Computed values

PBE run on AlScO3 (R3c), +3.6% uniaxial strain along [11-20] (remark: doubtful) finished: me* = 2.82 m_e
PBEsol run on Ti2SiO6 (C2), -1% uniaxial strain along [001] (remark: doubtful) finished: me* = 1.76 m_e
PBEsol run on GeC3O8 (C2), +4.5% biaxial strain in the (001) plane finished: me* = 0.89 m_e
GLLB-SC run on GaInSc2Se6 (R3), +2% biaxial strain in the (0001) plane, other dimensions held finished: me* = 0.48 m_e
PBEsol run on AlGa3O6 (R3), on the lattice of Sc3AlO6 finished: me* = 0.20 m_e
GLLB-SC run on Rb2SBr3I3 (R3m) (remark: doubtful) finished: me* = 0.29 m_e
PBEsol run on CdPbSTe (R3m), on the lattice of CdHgSTe finished: me* = 0.43 m_e
LDA run on NbNaSe2 (P6_3/mmc), +2.4% biaxial strain in the (0001) plane, other dimensions held finished: me* = 0.55 m_e
GLLB-SC run on tetragonal TiBaO3 (P4mm), -4.5% uniaxial strain along [001], other dimensions held finished: me* = 0.82 m_e [observed: unstrained TiBaO3 (P4mm): electron mass 6.5 m_e]
PBEsol run on HgZnMgTe3 (C222) finished: me* = 0.07 m_e
LAK run on Zr2Sr3O7 (I4/mmm) finished: me* = 0.56 m_e
PBEsol run on TiSi3O8 (P-4m2), +2% uniaxial strain along [001] finished: me* = 3.28 m_e